Simulation summary

1. ordered AlTe0.5Se0.5At (No. 2): optB86b-vdW (remark: doubtful) directionally averaged hole effective mass (harmonic mean) 0.553 mₑ
2. Tl3FBr2 (Immm): PBEsol directionally averaged hole effective mass (harmonic mean) 0.465 mₑ
3. Ag2GaBSe2S2 (No. 5): LDA directionally averaged hole effective mass (harmonic mean) 0.660 mₑ, energy of mixing ΔE_mix (reference states: Ag2GaBS4 and Ag2GaBSe4, both in space group I-4) 2.202 meV atom⁻¹
4. Ag2CdGeTe4 (No. 121): HSE06 directionally averaged hole effective mass (harmonic mean) 0.164 mₑ
5. Zn4SeTe3 (Pmm2): LDA+U (remark: doubtful) directionally averaged hole effective mass (harmonic mean) 0.224 mₑ
6. Sr2SH2 (No. 164): PBEsol directionally averaged hole effective mass (harmonic mean) 0.530 mₑ, Hill-averaged shear modulus GH 28.78 GPa, VRH-averaged elastic modulus E 71.13 GPa, elastic constant C11 79.67 GPa, elastic constant C12 23.49 GPa
7. BaSr2CdTe4 (Cmmm): MN15-L directionally averaged hole effective mass (harmonic mean) 0.423 mₑ
8. Na3F2Cl (No. 164): r²SCAN (remark: doubtful) directionally averaged hole effective mass (harmonic mean) 1.182 mₑ
9. Cu2O3 (No. 43): r²SCAN (remark: doubtful) directionally averaged hole effective mass (harmonic mean) 6.919 mₑ
10. Ba2CuAg3O4 (No. 12): r²SCAN directionally averaged hole effective mass (harmonic mean) 0.853 mₑ, highest Γ-point phonon frequency of the simulation cell 600.5 cm-1, energy of mixing ΔE_mix (reference states: BaCu2O2 and BaAg2O2, both in space group I41/amd) -3.588 meV atom⁻¹
11. KMgTlF4 (I4mm): rSCAN directionally averaged hole effective mass (harmonic mean) 1.098 mₑ
12. Cd4In6O12Te (No. 217): PBEsol (remark: doubtful) directionally averaged hole effective mass (harmonic mean) 0.446 mₑ
13. ordered In0.2Ga0.8As (No. 44): HLE16 directionally averaged hole effective mass (harmonic mean) 0.093 mₑ
14. BiP3S2Te4 (No. 160): HSE06+D3(BJ) (remark: doubtful: the gap is so narrow that the bands may be inverted) directionally averaged hole effective mass (harmonic mean) 0.106 mₑ
15. Pb5S3Se2 (R-3m): r²SCAN (remark: doubtful) directionally averaged hole effective mass (harmonic mean) 0.146 mₑ
16. AlB4P4Sb (No. 82): PBEsol directionally averaged hole effective mass (harmonic mean) 0.391 mₑ, Hill-averaged shear modulus GH 103.1 GPa, VRH-averaged elastic modulus E 246.0 GPa, elastic constant C11 251.5 GPa, elastic constant C12 62.05 GPa
17. ordered CaHf0.5Zr0.5O3 (No. 12): r2SCAN+D3(BJ) directionally averaged hole effective mass (harmonic mean) 0.959 mₑ, energy of mixing ΔE_mix (reference states: CaZrO3 and CaHfO3, both in space group Cmcm) 0.345 meV atom⁻¹
18. ordered ZnS0.25Se0.25Te0.5 (No. 156): r2SCAN+D3(BJ) directionally averaged hole effective mass (harmonic mean) 0.299 mₑ
19. ordered In0.2Ga0.8P0.6As0.4 (No. 119): r2SCAN+SOC directionally averaged hole effective mass (harmonic mean) 0.187 mₑ
20. Ba2Sr4ZrO8 (No. 139): SOGGA directionally averaged hole effective mass (harmonic mean) 0.841 mₑ
21. Ga4SiGeTe2 (I-4): r²SCAN directionally averaged hole effective mass (harmonic mean) 0.136 mₑ, highest Γ-point phonon frequency of the simulation cell 389.4 cm-1, energy of mixing ΔE_mix (reference states: Ga2SiTe and Ga2GeTe, both in space group I-42d) 0.413 meV atom⁻¹
22. ordered Mg0.25Cd0.25Hg0.5Te (No. 111): LDA directionally averaged hole effective mass (harmonic mean) 0.101 mₑ, Hill-averaged shear modulus GH 12.86 GPa, VRH-averaged elastic modulus E 35.38 GPa, highest Γ-point phonon frequency of the simulation cell 258.4 cm-1, energy of mixing ΔE_mix (reference states: MgCd3Te4 and MgHg3Te4, both in space group P-43m) 1.893 meV atom⁻¹, isotropic Poisson ratio (VRH) 0.376
23. CsBaCO3F (P-6m2): r²SCAN (remark: doubtful) directionally averaged hole effective mass (harmonic mean) 4.894 mₑ
24. Rb2SrCd2S4 (C2/m): r²SCAN (remark: doubtful) directionally averaged hole effective mass (harmonic mean) 1.172 mₑ
25. Be2CdS2Se (No. 36): MS-PBEl directionally averaged hole effective mass (harmonic mean) 0.452 mₑ
26. Cd7S4Te2Se (No. 44): r²SCAN directionally averaged hole effective mass (harmonic mean) 0.399 mₑ, highest Γ-point phonon frequency of the simulation cell 284.0 cm-1, energy of mixing ΔE_mix (reference states: Cd7S4Se3 and Cd7S4Te3, both in space group Imm2) 0.426 meV atom⁻¹
27. Bi4O4TeS (No. 65): PBEsol (remark: doubtful: it relaxed to a cell whose proportions differ from the given one's by over 8%) directionally averaged hole effective mass (harmonic mean) 0.460 mₑ, Hill-averaged shear modulus GH 33.30 GPa, VRH-averaged elastic modulus E 88.33 GPa, highest Γ-point phonon frequency of the simulation cell 460.9 cm-1, energy of mixing ΔE_mix (reference states: Bi2O2Te and Bi2O2S, both in space group I4/mmm) 20.83 meV atom⁻¹, isotropic Poisson ratio (VRH) 0.326
28. LiLaTe2 (No. 164): AM05 directionally averaged hole effective mass (harmonic mean) 0.428 mₑ
29. Ba5AsP7 (Cm): r²SCAN directionally averaged hole effective mass (harmonic mean) 0.810 mₑ
30. Cu3NbSeTe3 (No. 160): PBEsol+U directionally averaged hole effective mass (harmonic mean) 0.393 mₑ
31. MgCdZnS3 (No. 156): r²SCAN directionally averaged hole effective mass (harmonic mean) 0.518 mₑ
32. MgPbP2 (No. 122): GLLB-SC directionally averaged hole effective mass (harmonic mean) 0.277 mₑ